Simulation summary

According to BEEF-vdW, La2Ru3Ni (space group R-3m) has a near-Fermi-level density of states (DOS, window half-width ≈ 0.4 eV) of 0.953 states/eV per atom. At the DFT-PBEsol level, La replacing Ba in Ba1 Ge2 Sr1 (space group Pmc21) (site fraction 1/8) shows a ΔE_sub of -0.26 eV. At the DFT-r2SCAN level, the (110) face of Ce1 Si2 (space group I41/amd) (film thickness 10.0 Å) shows a vacuum work function of 3.65 eV. According to DFT (LDA), the (10-10) face of Cl6 Li1 Ti1 Tl2 (space group P-3m1) (film thickness 17.8 Å) (remark: doubtful: it includes the strain energy of another functional's geometry) has a surface energy of 0.11 J/m2.